Relaxed structures from a DFT study of the gas-phase protolysis Pt(MeCp)(CH3)3 + CH3SH → Pt(CH3S)(CH3)3 + MeCpH; MeCpH: 1-methylcyclopentadiene

They can include metastable forms and fragments. Learned potentials proposed many of the starting structures.

The products' complex (10 C, 20 H, 1 Pt and 1 S atoms, singlet), relaxed in ωB97X-D3(BJ):
32
pbc="F F F"
Pt 0.354 0.7 0.659
C 1.544 0.891 -0.998
H 1.166 0.344 -1.871
H 1.682 1.947 -1.267
H 2.508 0.466 -0.677
C 0.669 2.668 1.03
H 0.514 3.281 0.131
H 1.696 2.816 1.394
H -0.035 2.992 1.812
C -1.003 1.234 -0.792
H -0.76 2.188 -1.281
H -1.961 1.347 -0.257
H -1.101 0.464 -1.571
C -1.563 -2.343 -2.929
H -2.254 -3.201 -2.89
H -2.156 -1.465 -3.238
H -0.81 -2.539 -3.706
C -0.922 -2.109 -1.596
C 0.396 -2.073 -1.3
H 1.215 -2.232 -2.004
C 0.574 -1.77 0.132
H 1.518 -1.847 0.674
C -0.66 -1.598 0.707
H -0.865 -1.571 1.777
C -1.715 -1.859 -0.336
H -2.274 -2.77 -0.052
C 1.382 1.528 3.842
H 2.325 1.934 3.449
H 1.555 1.172 4.867
H 0.636 2.334 3.875
S 0.808 0.128 2.86
H -2.462 -1.056 -0.442
